Computed values

GaSnTaO6 (space group P2_1/c)
functional: r²SCAN+rVV10
net magnetic moment: 0.00 μB/atom

Zr3Co4Si4 (space group I4/mmm)
functional: r2SCAN
formation energy: -0.77 eV/atom

Sr8Ni4O15 (space group P-4m2)
functional: r2SCAN
volume: 13.2 Å³/atom

V8Ru16ZnGe7 (space group Fm-3m)
functional: r2SCAN
formation energy: -0.43 eV/atom

Mn2TcO6 (space group P-31m)
functional: r²SCANh
calculated band gap: 1.94 eV

RhZrTe4 (space group Pmn2_1)
functional: r²SCAN+rVV10
volume: 27.7 Å³/atom

Cr3CAs (space group Cmcm)
functional: PBEsol
volume: 10.9 Å³/atom

Pt3Ge2 (space group Cmcm)
functional: r2SCAN
net magnetic moment: 0.00 μB/atom

Pr2Co2Al (space group C2/c)
functional: r2SCAN
density: 6.84 g/cm³
energy above competing phases: 106 meV/atom
states at Fermi level: 0.74 per eV per atom

Li2MgAs2 (space group R-3m)
functional: r²SCAN+rVV10
density: 3.62 g/cm³
cohesive energy: 2.89 eV/atom
states at Fermi level: 0.014 per eV per atom

TaCoSi2 (space group P1)
functional: r2SCAN
remark: the magnetic order is undecided
largest atomic moment: 0.08 μB
magnetisation: 0.00 T
size of the spin polarisation at Fermi level: 0.00 %
lead of parallel spins over the best other order: 0.0 meV per magnetic atom

V2SiO4 (space group Fd-3m)
functional: r2SCAN
largest atomic moment: 2.05 μB
magnetisation: 0.00 T
lead of parallel spins over the best other order: -448 meV per magnetic atom

ScZrS2 (space group R-3m)
functional: r²SCAN+rVV10
volume: 17.6 Å³/atom

NbWO5 (space group C2/c)
functional: r²SCAN+U
gain of a spin spiral over the lowest collinear order: 0.0 meV per magnetic atom
angle from collinear of the spiral's nearest spins that turn: 0.00 °
twist of the spin spiral: 0 ° per nm

HgBe3O4 (space group I-4m2)
functional: r²SCAN+rVV10
formation energy: -2.21 eV/atom

Si3B22C4 (space group P1)
functional: HSE06
calculated least direct gap: 3.30 eV